Calculated properties

Cd8Al (I4/mmm) by r2SCAN (remark: without LO-TO splitting) => highest optical phonon frequency at Γ 152 cm⁻¹
RhPdCuAl (F-43m), at 12 GPa by optB88-vdW (remark: without LO-TO splitting) => highest optical phonon frequency at Γ 301 cm⁻¹
CuHgInTe3 (Cm) by PBEsol (remark: without LO-TO splitting) => highest optical phonon frequency at Γ 183 cm⁻¹
Cd4SSe2Te (R3m) by Stillinger-Weber (force field) (remark: without LO-TO splitting) => highest optical phonon frequency at Γ 351 cm⁻¹
Ba3OS2 (P-3m1), +0.8% uniaxial strain along [1-100] by MACE-MPA-0 (machine-learned potential) (remark: without LO-TO splitting) => highest optical phonon frequency at Γ 295 cm⁻¹
MoNbN (P4/nmm), -1% biaxial strain in the (001) plane by PBEsol (remark: without LO-TO splitting) => highest optical phonon frequency at Γ 583 cm⁻¹
Au2AgNaSe2 (C2/m) by PET-OMat-S (machine-learned potential) (remark: without LO-TO splitting) => highest optical phonon frequency at Γ 233 cm⁻¹
Hf2PdCu (P4/mmm) by PET-OMAD-S (machine-learned potential) (remark: without LO-TO splitting) => highest optical phonon frequency at Γ 149 cm⁻¹